First-principles data

At the HISS level, the SnFe5 (10-10) surface (space group P-3m1) (d_slab = 10.6 Å) shows a net spin moment of 2.46 μB/atom.
According to GGA-PBEsol, CeSbTe (space group P4/nmm) has a net spin moment of 0.20 μB/atom.
At the HSE06 hybrid DFT level, a (010) film of Sr2FeTaO6 (about 11 Å thick, with S for the outermost O) (remark: doubtful: the result may owe much to the strain of another method's geometry) shows a net spin moment of 0.40 μB/atom.
At the GGA-PBEsol level, the Ga2CoFe4 (0001) surface (space group R-3m) (d_slab = 11.6 Å) shows a net spin moment of 1.28 μB/atom.
At the r2SCAN meta-GGA level, a (010) slab of NbTa2AsP2 (~15 Å thick ({10-10} of the parent hexagonal lattice), outermost Ta replaced by V) shows a net spin moment of 0.24 μB/atom.
According to HSE03, a (100) slab of Ni3Pt4W2 (film thickness ~8 Å, plane indexed on the ordered lattice, Co replacing the outermost Ni atoms) has a net spin moment of 0.11 μB/atom.
According to optPBE-vdW, the Ni4Ir (100) surface (space group I4/m) (d_slab = 8.4 Å) has a net spin moment of 0.54 μB/atom.
At the r2SCAN meta-GGA level, IrF4 (iridium tetrafluoride) (space group Fdd2) shows a net spin moment of 0.20 μB/atom.
At the GGA-PBEsol level, the GaCr2N (11-20) surface (space group R3m) (d_slab = 4.2 Å) shows a net spin moment of 0.53 μB/atom.
At the r2SCAN meta-GGA level, the clinopyroxene cobalt metagermanate (001) surface (d_slab = 4.9 Å) shows a net spin moment of 0.60 μB/atom.
According to GGA-PBEsol, the AlGaMn4 (100) surface (space group Cmmm) (d_slab = 3.9 Å) (remark: doubtful) has a net spin moment of 0.01 μB/atom.
According to r2SCAN+rVV10, Mn3FeB3C (space group Pm) has a net spin moment of 1.18 μB/atom.
At the DFT-LDA level, the (110) surface of TiMnIrZn (space group F-43m) (4.2 Å film) (remark: doubtful) shows a net spin moment of 0.73 μB/atom.
At the HSE12s level, the PdCo (11-20) surface (space group P-6m2) (d_slab = 6.6 Å) shows a net spin moment of 1.28 μB/atom.
According to GGA-PBEsol, the CuSrO6I (11-20) surface (space group P312) (d_slab = 5.1 Å) has a net spin moment of 0.00 μB/atom.
According to SOGGA, a (110) slab of AlPt2Co3 (thickness ≈ 8 Å, indexed as {110} in the underlying tetragonal cell, Ti substituted for the outermost Al) has a net spin moment of 0.71 μB/atom.
According to BEEF-vdW, Ti2MnFe (space group Fm-3m) has a net spin moment of 0.11 μB/atom.
According to GGA-PBEsol, Ga2Ni5Mn (space group Fmmm) has a net spin moment of 0.50 μB/atom.
At the HSE06 hybrid DFT level, Co3Rh2PtNi2 (space group Cm) shows a net spin moment of 1.26 μB/atom.
According to r2SCAN meta-GGA, the MnCa5P4 (010) surface (space group Cm) (d_slab = 6.1 Å) (remark: not the ground state) has a net spin moment of 0.43 μB/atom.
According to HSE06 hybrid DFT, the Al3Co (0001) surface (space group P63/mmc) (d_slab = 3.7 Å) has a net spin moment of 0.28 μB/atom.
According to PBEsol+U, the UPO4Cl (001) surface (space group Cmcm) (d_slab = 3.5 Å) has a net spin moment of 0.29 μB/atom.
At the r2SCAN meta-GGA level, the Ni4Pd3Co2 (001) surface (space group C2/m) (d_slab = 11.0 Å) shows a net spin moment of 0.91 μB/atom.
At the mBEEF level, the CoIr2Mo (100) surface (space group I4/mmm) (d_slab = 7.6 Å) shows a net spin moment of 0.48 μB/atom.
At the GGA-PBEsol level, the GaFe3Ta2 (10-10) surface (space group P63/mmc) (d_slab = 8.3 Å) shows a net spin moment of 0.71 μB/atom.
According to PBEsol+SOC, UAs2 (uranium diarsenide) (space group P4/nmm) has a net spin moment of 0.33 μB/atom.
According to HSE06 hybrid DFT, the PtCoFe (110) surface (space group I4mm) (d_slab = 9.5 Å) has a net spin moment of 1.92 μB/atom.
According to optB88-vdW, γ′-Ni3Al (space group Pm-3m) has a net spin moment of 0.17 μB/atom. In the lab, Ni3Al (Pm-3m) shows a saturation moment per atom of 0.0575 μB (L12).
According to DFT-LDA, a (110) slab of Al3Ni2Mn (thickness ~8 Å, In replacing the outermost Al atoms) has a net spin moment of 0.42 μB/atom.
According to HSE06 hybrid DFT, Ni4RuCo5Rh2 (space group Cm) has a net spin moment of 1.42 μB/atom.
At the GGA-PBEsol level, the CoMnCrSi (110) surface (space group F-43m) (d_slab = 5.9 Å) (remark: doubtful) shows a net spin moment of 0.30 μB/atom.
At the r2SCAN+rVV10 level, MnGe (manganese monogermanide) (space group P6/mmm) shows a net spin moment of 1.10 μB/atom. In experiments on MnGe (B20, P213), the saturation moment per atom is 0.95 μB (in a saturating field, 5 K, approximate; field-induced technical saturation above about 13 T, helimagnet, magnetization curves).